{"formula": "rhombohedral K2FeRuS6", "sg": "R3m, rhombohedral", "xc": "r2SCAN-L", "energy of mixing from KRuS3 and KFeS3 in the R-3m structure [meV/atom]": 0.704}